B2GP-PLYP-D3(BJ)//ωB97X-D3(BJ) run on gas-phase dissociative ionization e⁻ + BH(OMe) → B(OMe)⁺ + H + 2 e⁻ (remark: not checked against measurements) finished: thermodynamic threshold (T = 0 K) = 11.21 eV
DD-PBE0 run on nitrogen incorporated in place of oxygen in an amorphous oxide of In, Ga and Zn in the atomic ratio 1:3:2, site: O, original bonds: O–Ga 1.82 Å, O–Ga 1.83 Å, O–Zn 1.99 Å (remark: a learned potential made the glass; not checked against measurements, and a related check on crystals missed; a single hole may be bound too weakly; one site in one model) finished: defect correlation energy U_eff = 0.13 eV
hybrid DFT (HSE06) run on 2H-MoS2 in P63/mmc, tantalum–oxygen defect pair (Ta_Mo–O_S), 2H, expt. lattice constants, q = -1, Cs defect symmetry finished: O-Ta bond distance at the defect site = 2.047 Å
hybrid DFT (HSE06) run on monoclinic InAl7N8 in Cm, interstitial nickel, chemically ordered alloy (remark: a lower state may be missing; this method missed its lab check) finished: most positive stable charge state = 2 e, lower end of the stable charge-state range = 0.00 e
DFT-PBEsol run on Co monomer on Pd(111) (remark: the same calculation in r2SCAN+rVV10 missed its lab check on metal adatoms) finished: adsorption energy referenced to the isolated gas-phase atom (negative if bound) = -4.210 eV
r2SCAN+rVV10 run on HNMe2 adsorbed on θ-TaN(0001), with a full layer of NH in the places of the next N, coverage 1.12 per nm², intact (remark: an idealized termination) finished: total Bader charge summed over the adsorbate atoms, net of nuclear charge = -0.02 e, change in surface work function due to the adsorbate = 0.28 eV
rev-vdW-DF2 run on fully strained (unrelaxed in-plane) epitaxial Pt layer on Rh(111) (remark: the same calculation in r2SCAN+rVV10 missed its lab check on wetting) finished: incremental formation energy per atom of layer 1 vs. unstrained bulk metal (negative values indicate wetting) = -0.36 eV, formation energy per atom of monolayer 2 relative to the unstrained bulk metal = 0.05 eV, formation energy per atom of monolayer 3 relative to the unstrained bulk metal = 0.07 eV, Δγ = (EML/sub − E_sub − N E_bulk)/A = -0.92 J/m2, energy per atom to bury the first monolayer beneath the top substrate layer = 0.45 eV
TASK run on amorphous Al2O3 on amorphous In3GaZn2O8, the stack's interface 2 (remark: one small model of the interface; the same calculation in HSE06 missed its lab check) finished: valence band discontinuity, Ev of amorphous In3GaZn2O8 minus Ev of amorphous Al2O3 = 0.64 eV, CBO, CBM of a-Al2O3 minus CBM of a-In3GaZn2O8 = 3.41 eV
ωB97M-V//ωB97X-D3(BJ) run on dissociative (e,2e) reaction of gas-phase NFCl2 leading to neutral NFCl and the Cl⁺ ion (remark: not checked against measurements) finished: thermodynamic threshold (T = 0 K) = 14.50 eV
r2SCAN ΔSCF on r2SCAN+rVV10 geometries run on adsorbate-free Rh(111), Br atom (in BrSi; bonded to Si) of reacted SiBr4 (split into BrSi (on Rh) and 3 × Br (on Rh)), adsorption density 1.01 nm⁻² (remark: its lab check passed, but had no case like this; other products may be lower) finished: Br 3d5/2 binding energy (referenced to the Fermi level, calibrated to one measured line) = 69.34 eV
hybrid DFT (HSE06) run on interstitial H near the Al2O3/GaN(0001) interface, 0.6 Å from interface 1 into the amorphous Al2O3 layer, Ga-polar GaN(0001) in contact with a-Al2O3, +1 charge state bonded to 1 O, -1 charge state bonded to 1 Al (remark: one site in one model; its depth differs with its charge; this method missed its lab check; includes rebonding) finished: mass-weighted structural difference between the equilibrium geometries in charge states +1 and -1 = 6.9 amu^½ Å
ωB97M-V//ωB97X-D3(BJ) run on S⁻ + PtS⁺ ion-pair channel of gas-phase PtS2 under electron impact (remark: not checked against measurements; unsure, as CCSD(T) disagrees; spin-contaminated) finished: thermodynamic threshold (T = 0 K) = 10.16 eV
HISS + transition-state theory with r2SCAN prefactors run on hydrogen interstitial defect in a-Ga-Zn-O, Ga/Zn = 1/2, S5 (156-atom structural model) (remark: a learned potential made the glass; the activation energy is too high, to judge by measurements) finished: defect diffusivity at 100 °C in charge state +1, as log10(D in cm²/s) = -21.2, defect diffusivity at 200 °C in charge state +1, as log10(D in cm²/s) = -17.1, defect diffusivity at 300 °C in charge state +1, as log10(D in cm²/s) = -14.4, defect diffusivity at 400 °C in charge state +1, as log10(D in cm²/s) = -12.5
RPBE//rev-vdW-DF2 run on surface-bound NO on the (111) facet of molybdenum, 1.2 nm² surface supercell (remark: the surface itself rearranges; at best metastable in rev-vdW-DF2) finished: E_ads per adsorbate at 11.6 nm⁻² (average, negative = bound) = -2.10 eV, E_ads per adsorbate at 15.0 nm⁻² (average, negative = bound) = -1.87 eV
r2SCAN+rVV10 run on clean tungsten (110) surface, tetrakis(dimethylamido)hafnium adsorbed on a full inhibitor layer of 1-hexyne (bound by BuCCH → C6H9* + ½ H2; 5.4 per nm²), 1.48 nm² surface unit cell finished: shortest distance from the molecule's Hf to an inhibitor's H = 3.17 Å, z(Hf, precursor) − z(top heavy atom, undisturbed layer) = 3.4 Å, net Bader charge of the adsorbed molecule = 0.02 e
HSE06 on r2SCAN+rVV10 geometries run on a stack of MoSe2, WSe2 and WSe2 (bottom to top) in AbA CaC AbA stacking, sites lettered from the bottom, anions in capitals, strained to a common lattice (remark: not checked against measurements) finished: computed band gap Eg = 1.6 eV
HSE06 on r2SCAN geometries run on Ga2O3 with an amorphous structure, Ga atom (neighbours O at 1.83, 1.83, 1.88 and 1.90 Å; nearest metal Ga at 2.99 Å; 2.45 Å from the defect) at interstitial H (charge 0; as unbonded H; nearest metals Ga at 2.4 Å, Ga at 2.4 Å, Ga at 2.5 Å, Ga at 2.7 Å and Ga at 3.0 Å) (remark: a learned potential made the glass; this method's Ga and In couplings were 30 to 70% too small in two measured radicals; the isotropic part lacks core polarization; this form is never the stable one in HSE06) finished: ⁶⁹Ga isotropic HFC constant = -48.6 MHz, smallest-magnitude principal component of the ⁶⁹Ga HFC tensor = -47.3 MHz, principal value of A(⁶⁹Ga) with the second-largest magnitude = -49.0 MHz, ⁶⁹Ga hyperfine principal value (largest in magnitude) = -49.3 MHz
hybrid DFT (HSE06) run on vacancy-compensated HfO2:Y (space group Pca21, 6.25 at.% Y on a cation basis, 1.56% of O sites empty, dopants filling neighboring cation planes ⊥ c in turn), no applied stress, Hf30Y2O63 model cell, single-domain crystal, axis convention: 1 the longest axis, 3 parallel to P on the fluorite-referenced branch (remark: not checked against measurements) finished: elastic stiffness constant C11 = 367 GPa, elastic stiffness constant C22 = 406 GPa, elastic stiffness constant C33 = 399 GPa, elastic stiffness constant C23 = 131 GPa, elastic stiffness constant C13 = 106 GPa, elastic stiffness constant C12 = 143 GPa
LAK + Boltzmann transport with a constant mean free path run on LuPtGa in Pnma, r2SCAN structure, axes b < a < c (remark: the same calculation in r2SCAN missed its lab check; so anisotropic that a polycrystal's value can lie far from the mean) finished: nH(295 K) from the magnitude of the mean Hall coefficient = 9.10 ×10²² cm⁻³, ratio of Hall mobility to mean free path (in nm) at 295 K = 0.476 cm² V⁻¹ s⁻¹
PBEsol ΔSCF on r2SCAN geometries run on quartz (SiO2) in P3221, phosphorus atom occupying an oxygen lattice site, charge -1, atom: Si with 3 O at 1.64 to 1.66 Å and 1 P at 2.10 Å, 2.1 Å from the defect (remark: such values missed their lab check; the frozen core may make Si's shifts 10 to 20% too large) finished: Si 2p core-level shift relative to the perfect crystal = -2.23 eV
scalar-relativistic Hartree-Fock run on an isolated pair of neutral Cr and Pt atoms, lowest electronic state found, head-on collision, by centre-of-mass energy (remark: not checked against measurements) finished: classical turning point at 300 eV = 0.860 Å, classical turning point at 1000 eV = 0.644 Å, classical turning point at 3000 eV = 0.4635 Å
r2SCAN+rVV10 run on Ba-substituted perovskite SrTiO3 (3 Ba on Sr sites per 4 formula units), lowest arrangement found, (001) film clamped to the lattice of SrMoO3, space group Pm, pseudocubic axes a ≤ b (remark: not checked against measurements; for one orientation of the dopants; omits the quantum motion that keeps real SrTiO3 non-polar; includes local shifts around the defects) finished: average polar displacement of Ti along a = 0.073 Å, site-averaged Ti polar displacement δb = 0.073 Å, average c-axis polar displacement of titanium atoms = 0.116 Å
scalar-relativistic r2SCAN run on Al + Si system (two neutral atoms in free space), best candidate found for the electronic ground state finished: HOMO level at 0.9 Å separation = -6.57 eV, HOMO level at 1 Å separation = -6.44 eV, HOMO level at 1.1 Å separation = -6.27 eV, HOMO level at 1.2 Å separation = -6.04 eV, HOMO level at 1.3 Å separation = -6.16 eV, HOMO level at 1.4 Å separation = -5.85 eV
transition-state theory on rev-vdW-DF2//r2SCAN+rVV10 run on clean p(2×2)-reconstructed Si0.5Ge0.5(100) surface with asymmetric dimers, SiH4 adsorbed, 1.22 nm² surface unit cell (remark: not checked against measurements; one random arrangement of the alloy) finished: Arrhenius activation energy of molecular desorption at 250 °C = 0.25 eV, log10 of the rate constant for non-dissociative desorption in s⁻¹ at 150 °C = 11.8, log10 of the rate constant for non-dissociative desorption in s⁻¹ at 250 °C = 12.4, log10 of the rate constant for non-dissociative desorption in s⁻¹ at 350 °C = 12.8, log10 of the rate constant for non-dissociative desorption in s⁻¹ at 450 °C = 13.0